DFT results

Formula  Space group  Case  Functional  Remark  Result
La/Al co-doped CaTiO3 perovskite (4 La replacing Ca and 4 Al replacing Ti per 8 f.u.)  -  one quasi-random cell, stress-free  LDA  not checked against measurements; the perovskite cell's tilts and polarity may come from its cation order  energy relative to 0.5 perovskite CaTiO3 + 0.5 perovskite LaAlO3 78.0 meV per formula unit
monoclinic InGaZnO4  P2/m, monoclinic  lithium–fluorine complex (Li_{Zn}–F_{O}), Ga and Zn ordered in rows, charge +1, spin 1/2, on the O site with 3 In and 1 Zn at a mean 2.12 Å, about Cs symmetry, nucleus: In with 6 O at 2.14 to 2.24 Å, 4.58 Å from the atom with the most spin, mean of 2 alike  PBEsol on HSE06 geometries  the sign means little, as η is near 1  quadrupole coupling eQVzz/h of ¹¹⁵In 158 MHz
gaseous SbH2F⁻  -  doublet, anion of: fluorodihydridoantimony  ωB97X-D3(BJ)  -  Hirshfeld charge on the Sb atom -0.22 e; least positive Hirshfeld charge on one H atom -0.18 e; most positive Hirshfeld charge on one H atom -0.11 e; Hirshfeld charge on the F atom -0.49 e; Hirshfeld spin population on the Sb atom 0.80; lowest Hirshfeld spin population on one H atom 0.02
β-Si3N4(0001) slab carrying 6.0 OH and 6.0 NH surface groups per nm²  -  HfCl4 adsorbed on a full inhibitor layer of bis(dimethylamino)dimethylsilane (bound by SiMe2(NMe2)2 + H* → SiC4H12N* + C2H7N; 2.0 per nm²), 1.50 nm² cell  rev-vdW-DF2//r2SCAN+rVV10  not checked against measurements; the slab has a lower form  molecular adsorption energy (negative if bound) -0.68 eV
gas-phase reaction SbMeCl2 → SbCl2 + Me  -  -  a collision-limit estimate on CCSD(T)//PBE0-D3(BJ)  not checked against measurements  log10 of an upper bound on the high-pressure rate constant in s⁻¹ (200 °C) -9.4; log10 of an upper bound on the high-pressure rate constant in s⁻¹ (300 °C) -4.6; log10 of an upper bound on the high-pressure rate constant in s⁻¹ (400 °C) -1.3
beryllium–arsenic neutral-atom pair in isolation  -  lowest electronic state found, relative to the separate atoms  scalar-relativistic ωB97M-V  not checked against measurements  interaction energy (1.4 Å apart) 5.084 eV; interaction energy (1.5 Å apart) 2.596 eV; interaction energy (1.6 Å apart) 0.975 eV; interaction energy (1.8 Å apart) -0.580 eV; interaction energy (2 Å apart) -0.935 eV
monoclinic (P21/c) Hf0.5Zr0.5O2 with Ge on 6.25% of the cation sites  -  clamped to the polar phase's (111) plane at -2% biaxial strain, in its own lowest orientation, one quasi-random Hf15Zr15Ge2O64 cell  LDA  not checked against measurements; the monoclinic phase is strongly distorted  energy relative to the polar Pca21 film -17.5 meV per formula unit
aqueous-phase silicon–nitrogen bond hydrolysis assisted by HF in silicon nitride modeled as the SiF3-NHSiH3 cluster  -  3 further explicit waters, etchant at 1 mol/L, associative path  PBE0-D3(BJ)/SMD//B3LYP-D4  this method missed its lab check; the change with temperature is unreliable; another path, with a much lower barrier, may be taken instead; rough, as its top isn't a saddle; ωB97M-V's Si-N barriers are far below those from measured etch rates  log10 of the Eyring rate per bond in s⁻¹ (80 °C, 1 mol/L of etchant) 7.0
electron-impact cracking of Cu(OH)2 gas to Cu(OH)⁺ + OH + 2e⁻  -  -  CCSD(T)//ωB97X-D3(BJ)  not checked against measurements  thermochemical threshold energy at 0 K 12.31 eV
the reaction TaBr5* + AlI2* → TaBr4* + AlBrI2* on Al-terminated Al3Ta(110)  -  -  harmonic transition-state theory on optB88-vdW//rev-vdW-DF2  the same calculation in rev-vdW-DF2 missed its lab check on barriers; close to its periodic image, so may depend on the cell's size  log10 of the forward rate constant in s⁻¹ (200 °C, per site at unit coverages) 12.7; log10 of the forward rate constant in s⁻¹ (300 °C, per site at unit coverages) 12.6; log10 of the forward rate constant in s⁻¹ (400 °C, per site at unit coverages) 12.6; log10 of the backward rate constant in s⁻¹ (300 °C, per site at unit coverages) -0.3
Al(NMe2)3 adsorbed on bare TiN(100)  -  coverage 0.86 per nm², intact  vdW-DF2  -  shortest bond from adsorbate Al to surface N 1.94 Å
S substituting for Ni at the coincidence interface of NiAl(110) with two sheets of graphene  -  substituting on the most open Ni site, one solute atom per 1.04 nm², matched at 9:20 surface cells, rotated by 30°, graphene strained by 0.8% and -1.2%  r2SCAN+rVV10  not checked against measurements; an idealized interface, with no sites tried inside the graphene; the solute relaxes over 1 Å off that site  segregation energy from a substitutional site in bulk NiAl (negative if bound) -3.09 eV
adsorbed cyclo-CH2CH2CH2CHCH on the (111) surface of molybdenum  -  -  rev-vdW-DF2  -  zero-point energy change on adsorption -0.05 eV; net Bader charge on the adsorbate -0.74 e; work function change on adsorption (one adsorbate per 1.2 nm²) -0.48 eV; highest harmonic wavenumber of the adsorbate 2991 cm-1
4H-SiC  P63mc, hexagonal  substitutional zirconium impurity at the silicon site (Zr_{Si}), 4H polytype, quasi-cubic (k) Si site, neutral, 1e20 defects/cm³, averaged over directions  PBEsol (partly with r2SCAN force constants) + T-matrix and Boltzmann transport  the same calculation in r2SCAN missed its lab check; from a small supercell, whose images affect the defect strongly  lattice thermal conductivity at 300 K (with only the defect's mass change) 189 W/(m K); lattice thermal conductivity at 300 K (with only the defect's force-constant change) 217 W/(m K)
the reaction Mo(NH2)Cl3* + H* → Mo(NH2)Cl2* + HCl* on Mo/N-terminated β-Mo2N(001)  -  -  rev-vdW-DF2  this method missed its lab check; the program warned about an electronic state; only an estimate, as no saddle converged  activation barrier from the separately adsorbed reactants 2.66 eV
Nb adatom on (103)-oriented D022 Al3Nb with an outermost layer of Al  -  ideal cut, lowest-energy termination  PBEsol  the same calculation in r2SCAN missed its lab check on pure metals' adatoms; its lowest form is Nb on Al's site plus Al adatom; a lower path may exist; uses lower magnetic states in which it wasn't relaxed; this ideal face wouldn't be stable in equilibrium  migration barrier (across [010]) 2.03 eV; activation energy of diffusion, formation plus migration (across [010], stoichiometric crystal at 300 °C) 3.41 eV; migration barrier counted from the lowest metastable state on its path (across [010]) 1.94 eV; saddle-point energy relative to the unreconstructed defect (across [010]) 1.65 eV
the reaction cyclo[CH2CH2CHCHCH]* → CpH* + H* on Al/Ir-terminated IrAl(110)  -  -  r2SCAN+rVV10//rev-vdW-DF2  not checked against measurements  reaction energy (each species adsorbed separately) -0.82 eV
AsH3 adsorbed on a free monolayer of MoS2  -  coverage 0.72 per nm², intact  HSE06-D3//r2SCAN+rVV10  not checked against measurements  adsorption energy (negative if bound) -0.33 eV
amorphous oxide of Ga and Zn in the atomic ratio 5:1  -  O atom (bonded to 2 Ga and 1 Zn; 3.02 Å from the defect) at interstitial H (charge -1; as a hydroxyl; nearest metals Ga at 2.6 Å, Zn at 2.7 Å, Ga at 3.1 Å, Ga at 3.2 Å and Ga at 3.3 Å)  r2SCAN  such values missed their lab check; a learned potential made the glass; metals trap two of the electrons, and in HSE06 such forms are almost never as stable as charge +1; includes a lasting rearrangement of the glass  quadrupole coupling C_Q of ¹⁷O 4.50 MHz; field-gradient asymmetry η 0.82
aqueous equilibrium [Sc(H2O)7]³⁺ ⇌ [Sc(OH)(H2O)5]²⁺ + H2O + H⁺  -  -  ωB97M-V/SMD//B3LYP-D4 with 12 explicit outer waters  this method missed its lab check; the method's mean absolute error on like measurements is 1.6 log units  pKa at 25 °C 2.4; standard Gibbs energy of reaction at 25 °C 13.5 kJ/mol
amorphous HfO2 with 6.7×10¹⁴ OH/cm²  -  reaction O-H* + HfCpCl3 → O-HfCl3* + CpH (HfCpCl3 = trichloro(cyclopentadienyl)hafnium), 1.19 nm² cell  rev-vdW-DF2//r2SCAN+rVV10  not checked against measurements; one patch of a glass that a learned potential made  reaction energy (from the separated reactants to the adsorbed products) -1.39 eV; reaction energy (from the separated reactants to the separated products) -1.22 eV; desorption energy of the gaseous product 0.17 eV
initial complex of TaF5 with Zn(C2H5)2 on the gas-phase ligand-exchange pathway to Ta(C2H5)F4 + Zn(C2H5)F  -  singlet  ωB97X-D3(BJ)  -  entropy at 298 K and 1 bar relative to the separated reactants -178.4 J/(mol K); Ta-C distance (additional bond between the two reactants) 2.82 Å; Ta-C Mayer bond order (additional bond between the two reactants) 0.21; total Hirshfeld charge on the first reactant's atoms -0.06 e
single water molecule incorporated molecularly or as two hydroxyl groups in amorphous indium gallium zinc oxide (In:Ga:Zn = 1:3:6)  -  at a site beside a void where it rests at charge 0 as two hydroxyls, with O bonded to Ga at 1.93 Å, Zn at 2.18 Å, In at 2.28 Å, and O bonded to Zn at 2.00 Å, Zn at 2.08 Å, Ga at 2.12 Å  HSE06  a learned potential made the glass; not checked against measurements, and a related check on crystals missed; one site in one model  energy as two hydroxyls less that as the whole molecule -0.29 eV
one Ga atom on free-standing monolayer 1H-MoS2 with two S vacancies, one in each face and as close as they can be  -  -  rev-vdW-DF2 on r2SCAN+rVV10 geometries  not checked against measurements  barrier to pass through the sheet from where it lands 3.13 eV